Computed values

According to r²SCAN, hexagonal intermetallic MgHfZn4 [P6/mmm, no. 191] has a Drude plasma frequency of 5.64 eV, an rms band velocity at the Fermi level of 8.67 ×10⁵ m/s, a resistivity–mean free path product (ρλ) of 13.6 ×10⁻¹⁶ Ω m², a min. plasma freq. of 5.49 eV, a largest intraband plasma frequency of 5.93 eV and a figure of merit ρλ along the optimal transport axis of 12.9 ×10⁻¹⁶ Ω m².
At the r²SCAN level, tetragonal intermetallic La2AgGa [P4/mmm, no. 123] shows a Drude plasma frequency of 3.71 eV, an rms band velocity at the Fermi level of 4.94 ×10⁵ m/s, a resistivity–mean free path product (ρλ) of 19.4 ×10⁻¹⁶ Ω m², a min. plasma freq. of 3.31 eV, a largest intraband plasma frequency of 3.89 eV and a figure of merit ρλ along the optimal transport axis of 17.5 ×10⁻¹⁶ Ω m².
According to r²SCAN, orthorhombic La3Ge3Si2 [Cmcm, no. 63] has a Drude plasma frequency of 2.92 eV, an rms band velocity at the Fermi level of 4.02 ×10⁵ m/s, a resistivity–mean free path product (ρλ) of 25.2 ×10⁻¹⁶ Ω m², a min. plasma freq. of 2.01 eV, a largest intraband plasma frequency of 3.64 eV and a figure of merit ρλ along the optimal transport axis of 16.4 ×10⁻¹⁶ Ω m².
At the r²SCAN+rVV10 level, tetragonal intermetallic NiBi4 [P4/nbm, no. 125] shows a Drude plasma frequency of 4.98 eV, an rms band velocity at the Fermi level of 7.43 ×10⁵ m/s, a resistivity–mean free path product (ρλ) of 16.2 ×10⁻¹⁶ Ω m², a min. plasma freq. of 4.79 eV, a largest intraband plasma frequency of 5.07 eV and a figure of merit ρλ along the optimal transport axis of 15.8 ×10⁻¹⁶ Ω m².
At the r²SCAN level, orthorhombic intermetallic Y3Sc2Cu3 [Immm, no. 71] shows a Drude plasma frequency of 3.39 eV, an rms band velocity at the Fermi level of 3.35 ×10⁵ m/s, a resistivity–mean free path product (ρλ) of 15.4 ×10⁻¹⁶ Ω m², a min. plasma freq. of 2.64 eV, a largest intraband plasma frequency of 3.89 eV and a figure of merit ρλ along the optimal transport axis of 13.1 ×10⁻¹⁶ Ω m².
At the r²SCAN level, cubic intermetallic HfNiRhSn [F-43m, no. 216] shows a Drude plasma frequency of 3.81 eV, an rms band velocity at the Fermi level of 3.84 ×10⁵ m/s and a resistivity–mean free path product (ρλ) of 13.4 ×10⁻¹⁶ Ω m².
According to r²SCAN, tetragonal hafnium nickel germanide (HfNi9Ge2) [P4/mmm, no. 123] has a Drude plasma frequency of 2.10 eV, an rms band velocity at the Fermi level of 2.10 ×10⁵ m/s, a resistivity–mean free path product (ρλ) of 27.8 ×10⁻¹⁶ Ω m², a min. plasma freq. of 2.03 eV, a largest intraband plasma frequency of 2.13 eV and a figure of merit ρλ along the optimal transport axis of 27.8 ×10⁻¹⁶ Ω m².
According to r²SCAN, SrLa2Au3 [P4/mmm] has a Drude plasma frequency of 4.53 eV, an rms band velocity at the Fermi level of 5.38 ×10⁵ m/s, a resistivity–mean free path product (ρλ) of 14.0 ×10⁻¹⁶ Ω m², a min. plasma freq. of 3.79 eV, a largest intraband plasma frequency of 4.86 eV and a figure of merit ρλ along the optimal transport axis of 11.8 ×10⁻¹⁶ Ω m².
According to r²SCAN, monoclinic vanadium selenide (V2Se3) [P21/m, no. 11] has a Drude plasma frequency of 0.25 eV, an rms band velocity at the Fermi level of 1.33 ×10⁵ m/s, a min. plasma freq. of 0.20 eV, a largest intraband plasma frequency of 0.29 eV, a figure of merit ρλ along the optimal transport axis of 822 ×10⁻¹⁶ Ω m² and a current spin polarisation P of 17 %.
At the r²SCAN level, orthorhombic intermetallic Zr6SnBi [Amm2, no. 38] shows a Drude plasma frequency of 2.88 eV, an rms band velocity at the Fermi level of 3.32 ×10⁵ m/s, a resistivity–mean free path product (ρλ) of 20.7 ×10⁻¹⁶ Ω m², a min. plasma freq. of 2.33 eV, a largest intraband plasma frequency of 3.19 eV and a figure of merit ρλ along the optimal transport axis of 18.1 ×10⁻¹⁶ Ω m².
At the r²SCAN level, orthorhombic lithium calcium germanide (LiCa2Ge3) [Pnnm, no. 58] shows a Drude plasma frequency of 2.65 eV, an rms band velocity at the Fermi level of 6.06 ×10⁵ m/s, a resistivity–mean free path product (ρλ) of 42.7 ×10⁻¹⁶ Ω m², a min. plasma freq. of 0.68 eV, a largest intraband plasma frequency of 4.08 eV and a figure of merit ρλ along the optimal transport axis of 18.1 ×10⁻¹⁶ Ω m².
According to r²SCAN, Sc2AgGa [Fm-3m] has a Drude plasma frequency of 3.40 eV, an rms band velocity at the Fermi level of 4.05 ×10⁵ m/s and a resistivity–mean free path product (ρλ) of 17.7 ×10⁻¹⁶ Ω m².
According to r²SCAN, tetragonal intermetallic VNi9Al2 [P4/mmm, no. 123] has a Drude plasma frequency of 2.35 eV, an rms band velocity at the Fermi level of 2.12 ×10⁵ m/s, a resistivity–mean free path product (ρλ) of 24.7 ×10⁻¹⁶ Ω m², a min. plasma freq. of 1.96 eV, a largest intraband plasma frequency of 2.53 eV and a figure of merit ρλ along the optimal transport axis of 21.8 ×10⁻¹⁶ Ω m².
According to r²SCAN, SrAgAl [P21/c] has a Drude plasma frequency of 2.91 eV, an rms band velocity at the Fermi level of 4.39 ×10⁵ m/s, a resistivity–mean free path product (ρλ) of 28.8 ×10⁻¹⁶ Ω m², a min. plasma freq. of 2.41 eV, a largest intraband plasma frequency of 3.34 eV and a figure of merit ρλ along the optimal transport axis of 23.9 ×10⁻¹⁶ Ω m².
At the r²SCAN level, orthorhombic intermetallic TiNb12Al3 [Pmmm, no. 47] shows a Drude plasma frequency of 2.97 eV, an rms band velocity at the Fermi level of 2.23 ×10⁵ m/s, a resistivity–mean free path product (ρλ) of 13.7 ×10⁻¹⁶ Ω m², a min. plasma freq. of 2.94 eV, a largest intraband plasma frequency of 2.98 eV and a figure of merit ρλ along the optimal transport axis of 13.7 ×10⁻¹⁶ Ω m².
At the r²SCAN level, Y4Ag [I4/mmm] shows a Drude plasma frequency of 2.54 eV, an rms band velocity at the Fermi level of 2.69 ×10⁵ m/s, a resistivity–mean free path product (ρλ) of 22.5 ×10⁻¹⁶ Ω m², a min. plasma freq. of 1.44 eV, a largest intraband plasma frequency of 2.93 eV and a figure of merit ρλ along the optimal transport axis of 17.1 ×10⁻¹⁶ Ω m².
According to r²SCAN, orthorhombic intermetallic SrNiGa4 [Cmcm, no. 63] has a Drude plasma frequency of 5.09 eV, an rms band velocity at the Fermi level of 7.38 ×10⁵ m/s, a resistivity–mean free path product (ρλ) of 15.1 ×10⁻¹⁶ Ω m², a min. plasma freq. of 3.83 eV, a largest intraband plasma frequency of 6.28 eV and a figure of merit ρλ along the optimal transport axis of 10.1 ×10⁻¹⁶ Ω m².
According to r²SCAN, tetragonal intermetallic La2Ag3ZnIn4 [P-4m2, no. 115] has a Drude plasma frequency of 4.60 eV, an rms band velocity at the Fermi level of 6.27 ×10⁵ m/s, a resistivity–mean free path product (ρλ) of 15.3 ×10⁻¹⁶ Ω m², a min. plasma freq. of 3.90 eV, a largest intraband plasma frequency of 4.92 eV and a figure of merit ρλ along the optimal transport axis of 13.7 ×10⁻¹⁶ Ω m².
According to r²SCAN, rhombohedral intermetallic Sc4AgZn3 [R-3m, no. 166] has a Drude plasma frequency of 4.05 eV, an rms band velocity at the Fermi level of 4.03 ×10⁵ m/s, a resistivity–mean free path product (ρλ) of 12.8 ×10⁻¹⁶ Ω m², a min. plasma freq. of 3.88 eV, a largest intraband plasma frequency of 4.14 eV and a figure of merit ρλ along the optimal transport axis of 12.4 ×10⁻¹⁶ Ω m².
At the r²SCAN level, orthorhombic Co2CaSiC [Cmcm, no. 63] shows a Drude plasma frequency of 3.69 eV, an rms band velocity at the Fermi level of 3.95 ×10⁵ m/s, a resistivity–mean free path product (ρλ) of 15.1 ×10⁻¹⁶ Ω m², a min. plasma freq. of 3.39 eV, a largest intraband plasma frequency of 3.87 eV and a figure of merit ρλ along the optimal transport axis of 13.0 ×10⁻¹⁶ Ω m².
According to r²SCAN, Nb2Ni9Ga [P4/mmm] has a Drude plasma frequency of 2.22 eV, an rms band velocity at the Fermi level of 1.83 ×10⁵ m/s, a resistivity–mean free path product (ρλ) of 20.6 ×10⁻¹⁶ Ω m², a min. plasma freq. of 1.68 eV, a largest intraband plasma frequency of 2.44 eV and a figure of merit ρλ along the optimal transport axis of 16.5 ×10⁻¹⁶ Ω m².
According to r²SCAN, FeRh5Ga4 [P4/mmm] has a Drude plasma frequency of 3.45 eV, an rms band velocity at the Fermi level of 4.47 ×10⁵ m/s, a resistivity–mean free path product (ρλ) of 20.7 ×10⁻¹⁶ Ω m², a min. plasma freq. of 1.88 eV, a largest intraband plasma frequency of 4.01 eV and a figure of merit ρλ along the optimal transport axis of 15.3 ×10⁻¹⁶ Ω m².
At the r²SCAN level, monoclinic intermetallic Mg4IrAg [C2/m, no. 12] shows a Drude plasma frequency of 5.56 eV, an rms band velocity at the Fermi level of 8.57 ×10⁵ m/s, a resistivity–mean free path product (ρλ) of 14.1 ×10⁻¹⁶ Ω m², a min. plasma freq. of 4.86 eV, a largest intraband plasma frequency of 6.24 eV and a figure of merit ρλ along the optimal transport axis of 11.7 ×10⁻¹⁶ Ω m².
According to r²SCAN, PdAu2Ga3 [Pmc21] has a Drude plasma frequency of 5.28 eV, an rms band velocity at the Fermi level of 9.16 ×10⁵ m/s, a resistivity–mean free path product (ρλ) of 17.4 ×10⁻¹⁶ Ω m², a min. plasma freq. of 3.40 eV, a largest intraband plasma frequency of 6.04 eV and a figure of merit ρλ along the optimal transport axis of 13.5 ×10⁻¹⁶ Ω m².
At the r²SCAN level, B2 TlSm shows a Drude plasma frequency of 3.76 eV, an rms band velocity at the Fermi level of 4.84 ×10⁵ m/s and a resistivity–mean free path product (ρλ) of 24.2 ×10⁻¹⁶ Ω m².
At the r²SCAN level, CaSn4 [Cmcm] shows a Drude plasma frequency of 5.80 eV, an rms band velocity at the Fermi level of 8.70 ×10⁵ m/s, a resistivity–mean free path product (ρλ) of 13.6 ×10⁻¹⁶ Ω m², a min. plasma freq. of 5.04 eV, a largest intraband plasma frequency of 6.51 eV and a figure of merit ρλ along the optimal transport axis of 11.3 ×10⁻¹⁶ Ω m².
At the r²SCAN+rVV10 level, monoclinic cesium palladium protactinium selenide (CsPdPaSe3) [P21/m, no. 11] shows a Drude plasma frequency of 0.91 eV, an rms band velocity at the Fermi level of 1.37 ×10⁵ m/s, a resistivity–mean free path product (ρλ) of 124 ×10⁻¹⁶ Ω m², a min. plasma freq. of 0.11 eV, a largest intraband plasma frequency of 1.56 eV and a figure of merit ρλ along the optimal transport axis of 43.5 ×10⁻¹⁶ Ω m².
At the r²SCAN level, tetragonal TcLaSiN [P4/nmm, no. 129] shows a Drude plasma frequency of 3.75 eV, an rms band velocity at the Fermi level of 4.93 ×10⁵ m/s, a resistivity–mean free path product (ρλ) of 18.0 ×10⁻¹⁶ Ω m², a min. plasma freq. of 1.81 eV, a largest intraband plasma frequency of 4.41 eV and a figure of merit ρλ along the optimal transport axis of 12.9 ×10⁻¹⁶ Ω m².
At the r²SCAN+rVV10 level, monoclinic chromium tin selenide (CrSnSe4) [C2/m, no. 12] shows a Drude plasma frequency of 2.00 eV, an rms band velocity at the Fermi level of 2.60 ×10⁵ m/s, a resistivity–mean free path product (ρλ) of 33.5 ×10⁻¹⁶ Ω m², a min. plasma freq. of 1.21 eV, a largest intraband plasma frequency of 2.78 eV and a figure of merit ρλ along the optimal transport axis of 17.3 ×10⁻¹⁶ Ω m².
According to r²SCAN, tetragonal intermetallic Y2NiPt3Al4 [P-4m2, no. 115] has a Drude plasma frequency of 4.28 eV, an rms band velocity at the Fermi level of 4.34 ×10⁵ m/s, a resistivity–mean free path product (ρλ) of 13.0 ×10⁻¹⁶ Ω m², a min. plasma freq. of 2.93 eV, a largest intraband plasma frequency of 4.82 eV and a figure of merit ρλ along the optimal transport axis of 10.2 ×10⁻¹⁶ Ω m².
According to r²SCAN, orthorhombic magnesium platinum zinc silicide (Mg2Pt2ZnSi) [Ibam, no. 72] has a Drude plasma frequency of 4.91 eV, an rms band velocity at the Fermi level of 6.72 ×10⁵ m/s, a resistivity–mean free path product (ρλ) of 14.9 ×10⁻¹⁶ Ω m², a min. plasma freq. of 3.94 eV, a largest intraband plasma frequency of 5.61 eV and a figure of merit ρλ along the optimal transport axis of 11.4 ×10⁻¹⁶ Ω m².
According to r²SCAN, tetragonal intermetallic SrCa2Cu2 [P4/mbm, no. 127] has a Drude plasma frequency of 2.87 eV, an rms band velocity at the Fermi level of 3.04 ×10⁵ m/s, a resistivity–mean free path product (ρλ) of 21.3 ×10⁻¹⁶ Ω m², a min. plasma freq. of 2.67 eV, a largest intraband plasma frequency of 3.23 eV and a figure of merit ρλ along the optimal transport axis of 18.9 ×10⁻¹⁶ Ω m².